Computed values

Compound; Space group; System; Method; Result
intermetallic LaIrCu; P-6m2, hexagonal; -; PET-OMat-S (machine-learned potential); K0 93 GPa
La4Mg3Ga; R-3m; at 2 GPa; vdW-DF2; electronic density of states near the Fermi level (within about 0.2 eV) 1.040 states/eV per atom
titanium vanadium tantalum carbide (TiVTa2C4); P2/m, monoclinic; -; PBEsol; "electronic density of states near the Fermi level (within about 0.2 eV) 0.402 states/eV per atom; G_Hill 225.3 GPa; Young's modulus (Voigt–Reuss–Hill average) 545.2 GPa; polycrystalline Poisson's ratio ν (Hill average) 0.210; isotropic aggregate VP 7.686 km/s; S-wave velocity of the polycrystalline material 4.657 km/s"
Rb2Zn2OSe2; C2/m, monoclinic; uniaxial strain ε = -2% along [100]; r²SCAN; "cell length a 12.10 Å; cell parameter along the b axis 4.090 Å; c lattice constant 7.819 Å; density ρ 4.740 g/cm³; average distance from each atom to its closest neighbor 2.366 Å; shortest center-to-vertex distance in the O coordination polyhedron 1.877 Å"
BeBiO3; R3; -; LDA; calculated direct band gap 1.252 eV
intermetallic SrMoIr; P4/nmm, tetragonal; -; SCAN; E_form -0.19 eV per atom
BeCN2; I-4m2, tetragonal; uniaxial strain ε = +2% along [001]; r²SCAN; "cell length a 2.952 Å; c lattice constant 8.759 Å; density ρ 2.133 g/cm³; average distance from each atom to its closest neighbor 1.361 Å; shortest center-to-vertex distance in the C coordination polyhedron 1.226 Å; longest C–X distance (X = first-shell neighbor) 1.226 Å"
Pb3Si4Ge7; R3m, rhombohedral; -; HSE06; electronic density of states near the Fermi level (within about 0.4 eV) 0.091 states/eV per atom